Calculated properties

At the r²SCAN+rVV10 level, an Ag (110)/Ta (110) stack shows a work of separation of 3.09 J m⁻², a closest atomic contact across the interface of 2.73 Å and a work function difference (Ag minus Ta) of -0.729 eV.
At the r²SCAN+rVV10 level, monolayer WS2 on Au(110) shows an unrelaxed work of separation W_sep of 0.687 J m⁻², a height of the monolayer above the substrate surface of 2.53 Å, a WF of the contact of 5.01 eV and a vacuum-level shift ΔE_vac upon sheet adsorption of -0.541 eV.